First-principles data

O vacancy with added N near the interface of orthorhombic Hf0.5Zr0.5O2(100) on amorphous SiO2, in o-Hf$_{0.5}$Zr$_{0.5}$O$_2$, 0.3 Å away from interface 1 / r²SCAN (remark: one site in one model; not checked against measurements) / passivation reaction energy (negative if exothermic) exchanging atoms with N2 molecules (Fermi level at mid-gap of orthorhombic Hf0.5Zr0.5O2) 0.35 eV / passivation reaction energy (negative if exothermic) from NH3, releasing 3/2 H2 (Fermi level at mid-gap of orthorhombic Hf0.5Zr0.5O2) 1.34 eV
amorphous SiO$_2$ film surface with an areal OH density of 4.1/nm², reaction O-H* + HfCl4 → O-HfCl3* + HCl at a full inhibitor layer of 1,3-dimethylimidazol-2-ylidene (bound by IMe + H* → C5H9N2*; 0.7 per nm²), A = 1.45 nm² per cell / r2SCAN+rVV10 (remark: one patch of a glass that a learned potential made; the slab has a lower form) / atoms-in-molecules (AIM) charge of the reacting O atom at the transition state -1.49 e / atoms-in-molecules (AIM) charge of the reacting H atom at the transition state 0.46 e / atoms-in-molecules (AIM) charge of the reacting Hf atom at the transition state 2.60 e / atoms-in-molecules (AIM) charge of the reacting Cl atom at the transition state -0.51 e
gas-phase dissociation iPr-amd → (CH3)2CHNC(CH3)N + iPr, parent molecule: the neutral radical of the N,N'-diisopropylacetamidinato ligand / B2GP-PLYP-D3(BJ)//ωB97X-D3(BJ) (remark: not checked against measurements) / BDE(0 K) 3.09 eV
electron-impact dissociative attachment of ZrCl$_2$ gas forming ZrCl and Cl⁻ / PBE0-D3(BJ)//ωB97X-D3(BJ) (remark: not checked against measurements; a ground state's spin is unsure) / thermochemical threshold at 0 K 1.74 eV
InGaZnO$_4$ (amorphous), In atom (bonded to 5 O; to 6 O without the defect; 2.50 Å from the defect) at an O vacancy holding two H (charge +2; as one H on metal and a hydroxyl; the missing O was bonded to 1 In, 1 Ga and 1 Zn; nearest metals Zn at 1.9 Å, Ga at 2.0 Å, In at 2.5 Å, Ga at 2.7 Å and Ga at 3.1 Å) / HSE06 on r2SCAN geometries (remark: such values missed their lab check, which had only other elements; a learned potential made the glass) / quadrupole coupling constant C_Q of ¹¹⁵In 261 MHz
4H-SiC in P63mc, interstitial C next to interstitial N, 4H polytype, charge +1, on the Si site with 4 C at 1.89 to 1.90 Å and the C site with 4 Si at 1.88 to 1.90 Å / r²SCAN (remark: such values missed their lab check; the frozen core may make Si's shifts 10 to 20% too large) / Si 2p E$_B$(defective) − E$_B$(pristine) in the initial-state picture for an atom 1.4 Å from the defect centre 0.30 eV / Si 2p E$_B$(defective) − E$_B$(pristine) in the initial-state picture for an atom 2.5 Å from the defect centre 0.87 eV / initial-state Si 2p ΔBE referenced to the defect-free host (1 atom, distance to defect center 2.6 Å, algebraic minimum over 2 nonequivalent sites at that distance) -0.05 eV / Si 2p BE shift vs. defect-free bulk in the initial-state approximation (single atom 2.6 Å from the defect centre, higher-valued of 2 environments at this distance) 0.88 eV / ΔE$_B$(Si 2p) relative to the perfect crystal (initial state, mean of 2 atoms 3.2 Å from the defect centre) 0.20 eV / Si 2p E$_B$(defective) − E$_B$(pristine) in the initial-state picture for an atom 3.9 Å from the defect centre 0.28 eV
CH$_3$C(O)CHC(CH$_2$)O(ads) on Mo(321) / rev-vdW-DF2 (remark: this method missed its lab check) / E$_{form}$ (ref. CH$_4$(g), H$_2$O(g), H$_2$(g)) 2.02 eV
Ta in Im$\bar{3}$m, cubic, yttrium on the tantalum sublattice at the γ$_{us}$ configuration for (110) slip by 1/2[1$\bar{1}$1] / RPBE on r2SCAN geometries (remark: not checked against measurements) / E$_{seg}$ at the site nearest the fault plane, negative for binding -0.508 eV
the reaction Al(CH2CHCH2)(CH3)* → Al(CH2CHCH2)* + CH3* on Al/Ni-terminated NiAl(110) / r2SCAN+rVV10//rev-vdW-DF2 (remark: this method puts whole depositions too far uphill) / reaction energy E$_{rxn}$, non-interacting separate adsorbates 0.37 eV
Au adatom on a free-standing GaSe monolayer containing a single top-layer Se vacancy, where the adatom comes to rest after approaching the upper face / r2SCAN+rVV10 (remark: this method missed its lab check) / height above the mid-plane of the sheet 2.16 Å
fluorinated wurtzite ZnO(10-10), with 11.9 F per nm², ligand transfer F* + TiCl4 → Cl* + TiFCl3, which hands Cl to a top Zn atom (originally bonded to 4 F and 1 O), 1.34 nm² cell / r2SCAN+rVV10 (remark: the saddle covers only part of the step; the surface is metastable, as it has a lower form) / chlorine-zinc distance in the transition-state geometry, for the bond that forms 2.36 Å / titanium-fluorine distance in the transition-state geometry, for the bond that forms 2.18 Å / interatomic Ti-Cl distance in the activated complex (bond cleaved by the reaction) 2.66 Å / interatomic F-Zn distance in the activated complex (bond cleaved by the reaction) 2.06 Å / lower bound on the imaginary frequency of the first-order saddle point 43 1/cm
wurtzite AlN, substitutional Ga on the Al site adjacent to a N monovacancy, charge -1, atom: Ga with 3 N at 2.01 to 2.04 Å, part of the defect / HSE06 ΔSCF on r2SCAN geometries (remark: such values missed their lab check, which had only other elements) / Ga 2p XPS chemical shift vs. Ga on the Al site (q = 0) -1.41 eV
anion dissociation (SiHFI⁻ → SiHF + I⁻, gas phase) / ωB97M-V//ωB97X-D3(BJ) (remark: not checked against measurements) / dissociation energy (T = 0 K) 1.25 eV
amorphous oxide with a metal composition of In:Ga:Zn = 1:3:6, Zn atom (bonded to 5 O; 2.42 Å from the defect) at interstitial H (charge +1; as a hydroxyl; nearest metals Zn at 2.4 Å, Zn at 2.5 Å, Zn at 2.7 Å, Ga at 2.9 Å and In at 2.9 Å) / LAK on r2SCAN geometries (remark: such values missed their lab check; a learned potential made the glass) / ⁶⁷Zn NQCC (C_Q) -22.1 MHz
layered hexagonal GaN doped with 33.3 cat% La, held flat, in-plane cell vectors of the wurtzite phase's (0001) plane scaled by +2% biaxial strain, one special quasi-random Ga$_{32}$La$_{16}$N$_{48}$ cell / HSE06 on r2SCAN+rVV10 geometries (remark: this method missed its lab check) / computed electronic band gap (counting any defect levels) 2.1 eV
CH$_2$CHCH$_2$(ads) → CH$_2$CHCH(ads) + H(ads) on IrAl(110) with mixed Al/Ir termination / harmonic transition-state theory on optB88-vdW//rev-vdW-DF2 (remark: the same calculation in rev-vdW-DF2 missed its lab check on barriers) / lg(k$_{fwd}$/s⁻¹) at 200 °C 4.4 / lg(k$_{fwd}$/s⁻¹) at 300 °C 6.0 / lg(k$_{fwd}$/s⁻¹) at 400 °C 7.1 / log10 k$_b$ (s⁻¹ per site, unit coverages) at 300 °C 6.6